Calculated properties

crystal, case, method, "N_unpaired (excluding 4f, q = +2)", "N_unpaired (excluding 4f, q = +1)"
ferroelectric LiTaO₃, Er at the Li position, DFT (r2SCAN), 0.0, 1